First-principles data

Q: What does HSE06 hybrid DFT give for interstitial H in ZrO2 in Pca21 (with the pure elements as reservoirs) (remark: a lower state may be missing; not checked against measurements)?
A: The E_form (EF at midgap) is 0.02 eV, the most stable charge state with the Fermi level at midgap is 1 e, the energy of formation for net charge +1 with the electron chemical potential at the VBM is -2.74 eV and the energy of formation for net charge -1 with the electron chemical potential at the VBM is 5.23 eV.

Task: estimate the PBEsol + Boltzmann transport with a constant mean free path result for Na2AuSn3 in P63/mmc (r²SCAN geometry) (remark: not checked against measurements).
Answer: orbital MR (B ⊥ I, Bλ = 100 T nm, three-axis average) 6.4 %, orbital MR (B ⊥ I, Bλ = 1000 T nm, three-axis average) 140 %, longitudinal orbital MR (three-axis average, field × mean free path = 100 T nm) 3.2 % and longitudinal orbital MR (three-axis average, field × mean free path = 1000 T nm) 40 %

Task: estimate the r2SCAN+rVV10//rev-vdW-DF2 result for MoO2I* → MoOI* + O* on Mo(110) precovered with 6.2 O/nm² (surface cell area 1.12 nm²) (remark: the same calculation in rev-vdW-DF2 missed its lab check on clean surfaces' barriers; the layer rearranges into a higher form than its reference, and a lower one may exist; the clean surface's value is doubtful).
Answer: ΔEa,app (covered − clean), with gas-phase reference states 1.75 eV

Q: What does r2SCAN meta-GGA give for a Ga atom (bonded to 4 O; 2.69 Å from the defect) at an O vacancy holding two H (charge +2; as one H on metal and a hydroxyl; the missing O was bonded to 2 In and 2 Zn; nearest metals In at 2.0 Å, Zn at 2.2 Å, In at 2.4 Å, Zn at 2.7 Å and Zn at 3.1 Å) in amorphous phase of In-Ga-Zn-O with 3:1:1 cation stoichiometry (remark: not checked against measurements; a learned potential made the glass; without the cell's charged background, about 0.2 eV higher per unit of positive charge; with the core hole its sign may differ)?
A: The Ga 1s binding energy shift without final-state effects, relative to the Ga average in the defect-free film is 0.06 eV and the initial-state Ga 1s core-level binding energy shift relative to the same atom in the defect-free structure is 0.04 eV.

Task: estimate the scalar-relativistic PBE0 result for an isolated Ca⁰–Pt⁰ atom pair (lowest-energy state found, with respect to the isolated atoms) (remark: not checked against measurements).
Answer: energy relative to the separated atoms at R = 0.7 Å 673.3 eV, energy relative to the separated atoms at R = 0.8 Å 393.1 eV and energy relative to the separated atoms at R = 0.9 Å 235.1 eV

Q: What does r2SCAN with a full core hole give for an O atom (neighbours In at 2.09 Å (which has 6 O), In at 2.11 Å (6 O), In at 2.24 Å (5 O), In at 2.26 Å (6 O); 3.19 Å from the defect) at an O vacancy (charge +2; the missing O was bonded to 1 In and 2 Ga; nearest metals Ga at 1.9 Å, In at 2.5 Å, Ga at 2.7 Å, In at 3.4 Å and Ga at 3.5 Å) in amorphous indium-gallium oxide (1:1 In:Ga) (1 eV smearing, energy calibration from the experimental ZnO peak position) (remark: such values missed their lab check; a learned potential made the glass; includes a lasting rearrangement of the glass)?
A: The leading-edge position of the O K-edge XAS at σ_abs = 0.25 Mb is 531.73 eV, the O K-edge absorption centroid position in the 528–548 eV window is 538.28 eV, the energy of the 1st of 2 peaks in the oxygen K-edge X-ray absorption spectrum is 532.9 eV and the energy of the 2nd of 2 peaks in the O K-edge XANES is 539.4 eV.

Q: What does ωB97M-V/SMD//B3LYP-D4 give for aqueous Si-O scission with HF as the etching species (Si(OH)3-OSiH3 cluster for SiO2) (6 extra explicit H2O, [etchant] = 1 M, associative pathway) (remark: this method missed its lab check; the change with temperature is unreliable)?
A: The Gibbs energy of activation at 80 °C taken as the largest increase from the reactants or any preceding minimum is 68.4 kJ/mol and the log10 of the per-bond transition state theory rate in s⁻¹ at 80 °C in 1 M etchant is 2.8.

Q: What does r2SCAN meta-GGA give for a-Al2O3/a-SiO2 interface with a nearby oxygen vacancy (0.6 angstroms inside the Al2O3 (amorphous) from interface 1) (remark: one site in one model; shallow levels aren't counted; a lower structure may be missing)?
A: The preferred charge state for a Fermi level at the valence band top of amorphous Al2O3 is 2 e and the stable charge q with the Fermi energy at the amorphous Al2O3 conduction-band edge is 0.00 e.

Q: What does r2SCAN on HSE06 geometries give for the Fe–Sn complex (Fe(i)–Sn(Si)) in diamond cubic Si (charge +1, spin 3/2, about C2v symmetry, nucleus: Si with 4 Si at 2.34 to 2.41 Å and 1 Fe at 2.77 Å, 2.77 Å from the atom with the most spin, mean of 4 alike)?
A: The spin-up minus spin-down electron count in the atom's Voronoi cell is -0.009 electrons.

Q: What does ωB97M-V/C-PCM//B3LYP-D4 give for the aqueous reaction of water with the SiO2 model cluster Si(OH)3-OSiH3 that breaks the Si–O bond (microsolvated by 4 additional waters, in pure water, associative channel) (remark: this method missed its lab check; in ωB97M-V/SMD it lies below a neighboring minimum, so is no barrier from that side)?
A: The TS2 free energy referenced to the free reactants (H-transfer step, T = 25 °C) is 84.3 kJ/mol and the Gibbs free energy of TS3 (Si-O bond cleavage) relative to the separated reactants at 25 °C is 73.1 kJ/mol.

Task: estimate the r2SCAN meta-GGA result for a Pt interstitial in Ti5Si3 in P63/mcm (remark: not checked against measurements; a lower electronic state may exist).
Answer: solution energy of Pt relative to bulk Pt 0.19 eV

Q: What does transition-state theory on rev-vdW-DF2//r2SCAN+rVV10 give for the reaction N-H* + Hf(MeCp)2Me(OMe) → N-Hf(MeCp)2(OMe)* + CH4 (Hf(MeCp)2Me(OMe) = methoxo(methyl)bis(methylcyclopentadienyl)hafnium) at a full inhibitor layer of acetic acid (bound by AcOH + NH2* → C2H3O2* + NH3; 4.3 per nm²) on amorphous Si3N4, surface groups: 4.3 NH2/nm² + 4.3 NH/nm² (1.16 nm² surface unit cell, gas-phase pressure of 10 Pa) (remark: not checked against measurements; a spectator ligand has slipped on or left its metal; its edge-sharing tetrahedra may be unusually reactive; one patch of a glass that a learned potential made; the slab has a lower form; with estimated vibrations)?
A: The log10 of the rate constant from the adsorbed state in s⁻¹ at 250 °C is -15.0.

Task: estimate the r2SCAN+rVV10 result for wurtzite Al0.75Sc0.25N with La on 16.7% of the cation sites ((0001) film at +2% biaxial strain, one quasi-random Al28Sc12La8N48 cell).
Answer: volume per cation 25.96 Å3, ratio of the c to the a lattice parameter 1.484, average internal parameter u 0.4029 and average in-plane stress (positive = tensile, negative = compressive) 4.2 GPa

Task: estimate the HSE06 on r2SCAN geometries result for an O atom (bonded to 3 In and 1 Ga at 1.89 to 2.28 Å) in amorphous phase of In-Ga-Zn-O with 2:1:2 cation stoichiometry (melt-quench model no. 3, without defects) (remark: such values missed their lab check; a learned potential made the glass).
Answer: ¹⁷O QCC (C_Q) 2.20 MHz

Q: What does r2SCAN meta-GGA give for oxygen vacancy with incorporated hydrogen near the interface between amorphous HfO2 and the amorphous InGaZn4O7 beneath it (0.9 angstroms inside the InGaZn4O7 (amorphous) from interface 2) (remark: one site in one model; the passivant doesn't stay bonded at the defect; a nearby site is lower; a lower state of another sort isn't counted; includes a wider rearrangement of the stack; not checked against measurements)?
A: The dissociation energy for release of a free H atom, EF at midgap of a-InGaZn4O7 is 4.96 eV and the binding energy of H relative to a free H atom (positive if bound), Fermi level at the CBM of amorphous InGaZn4O7 is 3.86 eV.

Task: estimate the r2SCAN-D4//ωB97X-D3(BJ) result for gas-phase C2F3⁺ production via e⁻ + C3F6 → C2F3⁺ + CF3 + 2e⁻ (parent molecule: hexafluoropropene) (remark: a ground state's spin is unsure).
Answer: thermochemical threshold Eth(0 K) 14.08 eV

Q: What does r2SCAN meta-GGA give for an O interstitial in CoSi in P213 (lowest-energy site, O coordinated by 2 Si and 2 Co)?
A: The nearest O–Si separation is 1.70 Å, the nearest O–Co separation is 1.83 Å and the separation of the oxygen atom from the closest ideal O-neighboring silicon lattice site is 1.38 Å.

Task: estimate the PBE0-D3(BJ)//ωB97X-D3(BJ) result for the reaction GeCl2(C2H4)(g) + e⁻ → GeCl(C2H4)(g) + Cl⁻(g) (remark: not checked against measurements).
Answer: thermochemical threshold Eth(0 K) 0.02 eV

Q: What does r2SCAN+rVV10//rev-vdW-DF2 give for the reaction H2* + I* → HI* + H* on Al-terminated γ-TiAl(110) (remark: the same calculation in rev-vdW-DF2 missed its lab check; probably too high; only an estimate, as no saddle converged; the slab's lower magnetic state isn't used)?
A: The ETS − EIS, with the reactants adsorbed separately as the initial state is 1.63 eV.

Q: What does B2GP-PLYP-D3(BJ)//ωB97X-D3(BJ) give for the gas-phase electron-impact dissociative ionization Ge(NH2)4 + e⁻ → NH2⁺ + Ge(NH2)3 + 2e⁻ (remark: not checked against measurements)?
A: The thermochemical threshold Eth(0 K) is 14.84 eV.

Q: What does r2SCAN meta-GGA give for the (213) twin/matrix interface in β-Sn (remark: not checked against measurements)?
A: The W_sep (perfect crystal, cleaved on the boundary planes) is 0.89 J/m2.

Q: What does scalar-relativistic r2SCAN give for an isolated Rb⁰–Hf⁰ atom pair (lowest electronic state found, positive when Hf carries the partial positive charge)?
A: The dipole moment at a separation of 0.35 Å is -1.51 D, the dipole moment at a separation of 0.4 Å is 0.56 D, the dipole moment at a separation of 0.45 Å is 1.24 D, the dipole moment at a separation of 0.5 Å is -1.12 D, the dipole moment at a separation of 0.6 Å is -3.46 D and the dipole moment at a separation of 0.7 Å is -3.32 D.

Q: What does r2SCAN+rVV10 give for host Hf-O bond close to the interface of an amorphous HfO2 film on amorphous In2O3 (2.0 Å into the amorphous HfO2 from interface 1, total charge 0, reaction: among the atoms of Hf-O + HF, a step that breaks O-H and forms O-H) (remark: one path at one site in one model; a more direct path may be much lower; not checked against measurements)?
A: The transition-state energy, ETS, with the bare neutral site and HF in the gas phase as the energy zero is -0.57 eV.

Q: What does r2SCAN-D4/SMD//B3LYP-D4 give for Ge-Si bond oxidation in an aqueous medium with H2O2 as the oxidizing agent (SiGe represented by a GeH(SiH3)F-SiH3 cluster) (3 more waters included explicitly, 1 mol dm⁻³ etchant, oxidation proceeds stepwise) (remark: this method missed its lab check; the change with temperature is unreliable; ωB97M-V's barriers for Ge and SiGe are far above those from measured etch rates)?
A: The log10 of the per-bond transition state theory rate in s⁻¹ at 80 °C in 1 M etchant is -1.4.